Calculated properties

According to r²SCAN, CaCu2S2 (calcium copper sulfide) in No. 164 has a theoretical lowest direct band-gap energy E_dir of 1.621 eV.

At the r²SCAN level, Mg2GeS4 in No. 164 shows a theoretical density of 2.895 g/cm3, a mean nearest-neighbour distance of 2.318 Å, a cell length a of 7.397 Å, a cell length c of 6.040 Å and a mean bond length between the Ge site and its 4 nearest neighbours of 2.226 Å.

According to evGW0@r2SCAN, Al2TeSe in P-3m1 has a theoretical bandgap of 1.94 eV.

At the GGA-PBEsol level, Cd2Ga2O5 (cadmium gallium oxide) in No. 160 shows a theoretical bandgap of 0.00 eV.

According to HISS, intermetallic Hf2Ti2Cu3 in No. 156 has a theoretical bandgap of 0.00 eV.

At the PET-OMat-S (machine-learned potential) level, intermetallic HfPd in No. 129 (-1.5% biaxial strain in the (110) plane) shows a volume of 18.1 Å³ per atom.

At the AM05 level, Pt3Pd4 in R3 shows a N(E) within ~0.2 eV of EF of 1.975 states/eV per atom.

According to optB88-vdW, Ti2Pd3NiGe3 (titanium palladium nickel germanide) in No. 38 (+3% biaxial strain in the (001) plane) has a theoretical bandgap of 0.00 eV.

At the PET-OMat-S (machine-learned potential) level, NaPb2Fe2N3 in C2/c shows a formation energy from the elements of 0.16 eV per atom.

According to r²SCAN, intermetallic Zr2TiRh3 in No. 71 (+1.5% uniaxial strain along [001]) has a volume of 17.1 Å³ per atom.

When FeTe (P4/nmm) is measured, the ordered moment is 2 μB (for Fe). According to GGA-PBEsol, FeTe (iron monotelluride) in No. 87 has a N(E) within ~0.2 eV of EF of 1.174 states/eV per atom, a spin polarization near the Fermi level of -54.98 % and a largest local magnetic moment (spin contribution) of 1.794 μB.

According to r²SCAN, PbRu2S6 in P-31m (at 6 GPa) has a volumetric change of -5.354 %.

At the BLYP level, Pd3S in Cmcm (+3% uniaxial strain along [100]) shows a N(E) within ~0.2 eV of EF of 0.419 states/eV per atom.

According to HSE06+BSE, Zn2Cd2SSe2Te in Amm2 has a median photon energy of the optical transitions of 4.517 eV.

Measurements on GeSe2 (amorphous, glass) find an optical gap of 2.24 eV (approximate). At the r2SCANh level, GeSe2 (germanium diselenide) in No. 122 shows a theoretical bandgap of 2.61 eV.

According to HSE, Hf4AuHgC2 in P-6m2 has a N(E) within ~0.2 eV of EF of 0.404 states/eV per atom.